Calculated properties

## monoclinic Ga<sub>2</sub>InYO<sub>6</sub> (Cm)
SevenNet-l3i5 (machine-learned potential) results
shear modulus (Hill average): 51.86 GPa
Young's modulus (Hill average): 134.2 GPa
Poisson's ratio (Hill average): 0.294
longitudinal speed of sound in a polycrystal: 5.587 km/s
transverse speed of sound in a polycrystal: 3.018 km/s
elastic Debye temperature: 428.6 K

## rhombohedral AlGa<sub>5</sub>As<sub>6</sub> (R3)
PET-OMat-S (machine-learned potential) results
shear modulus (Hill average): 38.35 GPa
Young's modulus (Hill average): 94.80 GPa
elastic constant C11: 115.2 GPa
elastic constant C12: 39.58 GPa
elastic constant C13: 23.60 GPa
elastic constant C33: 134.6 GPa

## cubic ZrLu<sub>3</sub>P<sub>4</sub> (Pm-3m)
PET-OMAD-S (machine-learned potential) results
shear modulus (Hill average): 46.52 GPa
Young's modulus (Hill average): 118.6 GPa
elastic constant C11: 217.7 GPa
elastic constant C12: 22.79 GPa
elastic constant C44: 26.93 GPa
Poisson's ratio (Hill average): 0.275

## β-gallium monoselenide (P6<sub>3</sub>/mmc)
DFT-LDA results
shear modulus (Hill average): 18.53 GPa
Young's modulus (Hill average): 46.61 GPa
elastic constant C11: 102.5 GPa
elastic constant C12: 27.28 GPa
elastic constant C13: 10.48 GPa